DFT results

compound & space group & system & method & remark & result \\
\hline
Ta2Mo9 & C2/m & +2.25% shear strain between [001] and [010] & r²SCAN & - & average nearest-neighbour interatomic distance 2.706 Å; distance from tantalum to the closest atom in its first coordination shell 2.751 Å; distance from tantalum to the furthest atom in its first coordination sphere 2.808 Å \\
zirconium vanadium boride Zr$_2$V$_2$B$_3$ & C2/m & - & r²SCAN & - & calculated density 5.482 g/cm3; average nearest-neighbour interatomic distance 2.184 Å; a 10.87 Å; b-axis length 3.369 Å; unit-cell parameter c 5.442 Å; β (conventional cell) 105.7 ° \\
copper calcium aluminum selenide CuCaAlSe$_3$ & Cm & - & B3LYP & - & calculated smallest direct gap 2.228 eV \\
LuTe & P-6m2 & on the lattice of HfTe & OFR2 & - & density of states within about 0.2 eV of the Fermi energy 0.913 states/eV per atom; average band velocity magnitude at E$_F$ 3.926 10⁵ m/s \\
W-Au compound W$_3$Au & Pm$\bar{3}$n & ε_[111] = +0.8%, uniaxial & v2-sregTM & - & calculated bandgap energy 0.00 eV \\
Ba$_3$P$_2$O$_2$Se$_6$ & P$\bar{3}$m1 & constrained to the Ba$_3$P$_2$O$_2$S$_6$ lattice & GGA-PBEsol & doubtful & hole conductivity effective mass (directional harmonic mean) 0.443 mₑ \\
ordered ZnSe$_{0.2}$Te$_{0.8}$ & I$\bar{4}$ & - & GGA-PBEsol & doubtful & average high-frequency dielectric constant 8.841; mean long-wavelength refractive index 2.973 \\
PbGe$_3$Te$_4$ & Pm & - & GGA-PBEsol & doubtful: the cells may differ in a second way, such as a distortion that only some of them made, so their differences needn't come from the stated change & calculated smallest direct gap 0.682 eV \\
CoPt7 & Fm-3m & - & HISS & - & density of states within about 0.2 eV of the Fermi energy 0.467 states/eV per atom; spin polarisation in the vicinity of the Fermi level -49.79 %; maximum local spin moment 2.548 μ_B \\
Sc3VRu4 & R-3m & - & LDA & - & density of states within about 0.2 eV of the Fermi energy 0.591 states/eV per atom \\
C12H12N2Te2 & P-1 & at 6 GPa & r2SCAN+D3(BJ) & without LO-TO splitting & highest-frequency Γ mode without LO–TO splitting 3272 1/cm \\
NaIBr6 & P-1 & - & r²SCAN & - & electron effective mass 0.88 mₑ \\